We ran PBEsol on HSE06 geometries on a pair made of N-site S and Al-site Zn in aluminum nitride (charge +1, spin 1/2, about Cs symmetry, nucleus: Al with 4 N at 1.89 Å, 2.87 Å from the atom with the most spin) and found that its ²⁷Al quadrupolar coupling constant is 1.30 MHz and its local spin population from Voronoi analysis is -0.002 electrons.